Simulation summary

## Nb2Ir2Au (P4/mbm)
r2SCAN results
remark: metallic, and in good metals electrons carry most of the heat
bulk over shear modulus: 3.61
longitudinal sound speed: 4.56 km/s
transverse sound speed: 2.05 km/s
mean sound speed: 2.31 km/s
Debye temperature: 268 K
minimum lattice thermal conductivity: 0.73 W/(m K)